{"formula": "PtCo₂RuAl₄", "sg": "I4/mmm", "xc": "PET-OMat-S (machine-learned potential)", "remark": "doubtful: the cell and its end members may not have kept one structure", "E_mix (ref. PtCo₃Al₄ and PtRu₃Al₄, both P4/mmm) [meV atom⁻¹]": -14.83}